| Crystal | System | Theory | Remark | Result |
|---|---|---|---|---|
| α-cristobalite SiO2(101) with 4.9 single silanols per nm² | reaction O-H* + SiH2(NMe2)2 → O-SiH2(NMe2)* + HNMe2 (first ligand exchange), 1.63 nm² cell | HSE06-D3(BJ)//r2SCAN+rVV10 with a CCSD(T) cluster correction | not checked against measurements; other bonds change too | reaction energy from separated reactants to separated products -0.99 eV; energy of the adsorbed products relative to the separated reactants, prior to desorption -1.73 eV; desorption energy E_des of the gaseous product 0.74 eV |
| the reaction cyclo[C(CH3)(NCH3)N(CH3)SiH]* → cyclo[C(CH3)(NCH3)N(CH3)Si]* + H* on Co(0001) | - | RPBE//rev-vdW-DF2 | not checked against measurements | reaction energy relative to isolated adsorbed species, without coadsorbate interactions -0.40 eV |
| amorphous Si3N4 with 4.3 NH2 and 4.3 NH per nm² | etch step (*N)3Si(OH) + H2O(g) + H2O(g) → (*N)2Si(OH)2 + *NH + H2O(g) (H2O breaking the Si-N back bond, with a second H2O as the proton's relay), at the Si that starts bonded to O at 1.65, N at 1.73, N at 1.78 and N at 1.79 Å, whose 1.78 Å bond breaks, 1.16 nm² cell | r2SCAN+rVV10 | not checked against measurements; its edge-sharing tetrahedra may be unusually reactive; one patch of a glass that a learned potential made; one site of one small amorphous model; the surface is metastable, as it has a lower form | reaction energy from separated reactants to separated products -0.14 eV; ΔE (separated reactants → adsorbed products) -0.68 eV |
| clean Ir(111) | reaction Ru(EtCp)2 → C14H17Ru* + H* (dissociative adsorption), in-plane supercell area 1.02 nm² | RPBE//r2SCAN+rVV10 | not checked against measurements; the product has a lower form | reaction energy at the most stable site found, from separated reactants to product 1.28 eV |
| the reaction CH2C(O)CHC(CH2)O* → CH2C(O)CHC(CH)O* + H* on Al/Ru-terminated RuAl(110) | - | RPBE//rev-vdW-DF2 | not checked against measurements | reaction energy relative to isolated adsorbed species, without coadsorbate interactions -0.26 eV |
| BPSG with an atomic ratio B:P:Si = 3:2:14 (modeled as Si₂₈B₆P₄O₇₅) | reaction Si-O + CH3OH → Si-OCH3 + H-O of one molecule with one Si-O bond, representative scissile bond of 1.61 Å, attacked Si center 4-fold coordinated by O, departing O 2-fold by Si with a bond angle of 137° | PBE0-D3(BJ) on r2SCAN+rVV10 geometries | the same calculation in r2SCAN+rVV10 missed its lab check on reaction energies; the glass is a bond-switching model | reaction energy ΔE referenced to the isolated molecule and the bare glass, negative if favorable 0.61 eV |
| the reaction SiHI2* → SiI2* + H* on Si-terminated Mo3Si(110) precovered with 4.4 Cl per nm² | 1.35 nm² cell | RPBE//rev-vdW-DF2 | not checked against measurements; the layer rearranges into a higher form than its reference, and a lower one may exist | reaction energy relative to isolated adsorbed species, without coadsorbate interactions 0.15 eV |
| clean, dimer-reconstructed Si₀.₅Ge₀.₅(100) with buckled dimers in a p(2×2) cell | etch step (*Ge)2(*SiF)GeF → the surface without it + GeF2(g) (GeF2 leaving, with its neighbour's F; once the site has reacted with 1 F2), A_cell = 1.22 nm² | HSE06-D3(BJ)//r2SCAN+rVV10 | not checked against measurements; one random arrangement of the alloy; other bonds change too | reaction energy (to the separated products, at the best site found) 4.78 eV |
| the reaction CHOH* → COH* + H* on Si/Ti-terminated C54-TiSi2(131) (axes a < b < c) | - | optB88-vdW//rev-vdW-DF2 | not checked against measurements | reaction energy relative to isolated adsorbed species, without coadsorbate interactions 0.33 eV |
| dissociation of adsorbed H₂O into adsorbed OH and H on CH₂CHCH₂-precovered Rh(111) (3.0 CH₂CHCH₂ per nm²) | slab cell with a surface area of 1.01 nm² | rev-vdW-DF2 | not checked against measurements | reaction energy relative to isolated adsorbed species, without coadsorbate interactions -0.11 eV |
| reaction Hf(NH2)CpCl2* → HfCp(NH)Cl2* + H* on Hf/N-terminated HfN(100) | - | rev-vdW-DF2 | this method puts whole depositions too far uphill | reaction energy relative to isolated adsorbed species, without coadsorbate interactions -0.04 eV |
| hydroxylated monoclinic ZrO2(-111), with 4.5 bridging OH per nm² | reaction O-Zr(NMe2)3* + OH → O-Zr(NMe2)2(OH)* + NMe2 (ligand's substitution by a radical; following O-H* + Zr(NMe2)4 → O-Zr(NMe2)3* + HNMe2; the grafted Zr is bonded to two O of the surface), 1.33 nm² cell | RPBE//r2SCAN+rVV10 | not checked against measurements | reaction energy from separated reactants to separated products -2.52 eV |
| hydroxylated bixbyite In₂O₃(111) at a bridging-OH density of 3.4 nm⁻² | reaction O-H* + SiCl4 → O-SiCl3* + HCl (first ligand exchange), A_cell = 1.78 nm² | r2SCAN+rVV10 | not checked against measurements | reaction energy from separated reactants to separated products -1.05 eV; energy of the adsorbed products relative to the separated reactants, prior to desorption -1.44 eV; desorption energy E_des of the gaseous product 0.39 eV |
| O-precovered W(110) (0.5 ML, 3-fold hollows, 2×1 overlayer) | reaction Si2Cl6 → SiCl3* + SiCl3* (dissociative adsorption; SiCl3 = trichlorosilyl), in-plane supercell area 1.13 nm² | r2SCAN+rVV10 | not checked against measurements | overall reaction energy, from the separated reactants to the product -1.04 eV; reaction energy at the most stable site found, from separated reactants to product -2.10 eV |
| Si₂H₆* → SiH₃SiH₂* + H* step on Si-terminated NbSi₂(10-12) at a CH₃O precoverage of 7.8 nm⁻² | slab cell with a surface area of 1.53 nm² | rev-vdW-DF2 | not checked against measurements; the surface itself rearranges; an adsorbed state may be short-lived; it may split as it lands | reaction energy relative to isolated adsorbed species, without coadsorbate interactions 0.71 eV |
| reaction N2H4* → 2 NH2* on Mo(321) precovered with 1.2 PhEt per nm² | 1.67 nm² cell, PhEt: ethylbenzene | r2SCAN+rVV10//rev-vdW-DF2 | not checked against measurements | reaction energy relative to isolated adsorbed species, without coadsorbate interactions -3.84 eV |
| SiHCl₃* → SiHCl₂* + Cl* on Ni/Si-terminated NiSi(111) with 1.9 Me-amd per nm² | 1.54 nm² cell, Me-amd: N,N'-dimethylacetamidinate | optB88-vdW//rev-vdW-DF2 | not checked against measurements; the layer rearranges into a higher form than its reference, and a lower one may exist; the search may have missed a lower arrangement of the layer | reaction energy relative to isolated adsorbed species, without coadsorbate interactions -1.12 eV |
| AlH₂Cl_ads → AlH₂_ads + Cl_ads on aluminum-terminated NiAl(100) | - | rev-vdW-DF2 | this method puts whole depositions too far uphill | reaction energy relative to isolated adsorbed species, without coadsorbate interactions -0.19 eV |
| reaction Al(CH3CH(CH2)CH3)(MeCp)* → Al(MeCp)* + CH3CH(CH2)CH3* on Al-terminated D023-ZrAl3(110) | - | optB88-vdW//rev-vdW-DF2 | this method puts whole depositions too far uphill | reaction energy relative to isolated adsorbed species, without coadsorbate interactions -0.14 eV |
| the reaction CH3F* → CH3* + F* on Mo/Si-terminated tetragonal MoSi2(110) | - | r2SCAN+rVV10//rev-vdW-DF2 | not checked against measurements | reaction energy relative to isolated adsorbed species, without coadsorbate interactions -1.35 eV |
| amorphous La2O3 | reaction La-O + H2 → La-H + H-O of one molecule with one La-O bond, at one 2.41 Å bond picked as typical, with the attacked La bonded to 7 O, and the leaving O to 3 La at angles of 104° and 122° to the bond | r2SCAN+rVV10 | this method missed its lab check on reaction energies; a learned potential made the glass; other bonds change too; the search is unsure in glasses with a metal; the attacked bond doesn't fully break; includes a lasting rearrangement of the glass; the product is barely a minimum | reaction energy ΔE referenced to the isolated molecule and the bare glass, negative if favorable 0.94 eV |
| amorphous phase of Zn₂SiO₄ | reaction Si-O + HCl → Si-Cl + H-O of one molecule with one Si-O bond, at one typical 1.65 Å bond of the attacked SiO4 unit, leaving O shared by 1 Si and 2 Zn, its other bonds at 117° and 134° to this one | r2SCAN+rVV10 | this method missed its lab check on reaction energies; a learned potential made the glass; other bonds change too; the search is unsure in glasses with a metal; the molecule splits at another bond first; the attacked bond doesn't fully break | reaction energy ΔE referenced to the isolated molecule and the bare glass, negative if favorable 2.23 eV |
| clean amorphous Al₂O₃ surface | etch step ClF3(g) → ClF2 (on 1 Al and 1 O) + F (on 1 Al) (ClF3 breaking its Cl-F bond), A_cell = 1.11 nm² | RPBE//r2SCAN+rVV10 | not checked against measurements; a lower product lies off this path; one patch of a glass that a learned potential made | energy of the product state with respect to the non-interacting reactants -2.72 eV |
| amorphous Ga2O3 | reaction Ga-O + HCl → Ga-Cl + H-O of one molecule with one Ga-O bond, lowest found in a search over such bonds | r2SCAN+rVV10 | this method missed its lab check on reaction energies; a learned potential made the glass; the search is unsure in glasses with a metal; the attacked bond doesn't fully break | reaction energy ΔE referenced to the isolated molecule and the bare glass, negative if favorable -1.69 eV |